Computed values

Q: What does HSE12s give for the (100) surface of CaZn3Ge2 [C2/m] (7.2 Å film)?
A: The work function is 3.71 eV.

Q: What does HSE06 give for SrCa$_{5}$SeTe$_{5}$ [#8]?
A: The energy of mixing from Sr6SeTe5 and Ca6SeTe5 in the C2/m structure is 4.832 meV/atom.

Task: estimate the GGA-PBEsol result for La$_{2}$Pt$_{3}$Al$_{4}$Sn [#115].
Answer: density of states within about 0.4 eV of the Fermi level 0.597 states/eV per atom

Task: estimate the HSE06 result for the HfNb$_{2}$Sb (001) surface [#63] (t$_{film}$ = 7.1 Å) (remark: doubtful: it includes the strain energy of another functional's geometry).
Answer: surface energy 2.00 J/m²

Q: What does GGA-PBEsol give for the (110) surface of HfTiCoIn [P4mm] (8.4 Å film)?
A: The surface energy is 1.46 J/m².

Q: What does r²SCAN give for Chevrel-phase SrMo$_{6}$Se$_{8}$?
A: The density of states within about 0.4 eV of the Fermi level is 0.379 states/eV per atom.

Q: What does HSEsol give for the Pb$_{3}$Sn$_{2}$SSe$_{4}$ (100) surface [#139] (t$_{film}$ = 4.2 Å)?
A: The electron affinity is 3.26 eV.

Task: estimate the HSE06 result for ordered In$_{0.4}$Al$_{0.6}$Sb [#119].
Answer: volume 31.5 Å³ per atom

Q: What does PET-OMat-S (machine-learned potential) give for Ba3As [R-3m]?
A: The volume is 57.5 Å³ per atom.

Q: What does GGA-PBEsol give for InSbS3Se [P1]?
A: The volume is 27.6 Å³ per atom.

Q: What does vdW-DF-cx give for a Ru substitutional on Fe (Ru$_{Fe}$) (site 2 of 2) in LiFeO$_{3}$ [#1] (1/6 substitution) (remark: not the ground state; doubtful: it includes the strain energy of another functional's geometry)?
A: The substitution energy is 0.60 eV.

Q: What does GGA-PBEsol give for a neutral Zr vacancy (V$_{Zr}$) in Mg$_{3}$Zr$_{2}$Ga$_{3}$ [#47] (32-site supercell, all Δμ = 0 relative to the elemental phases)?
A: The formation energy is 2.15 eV.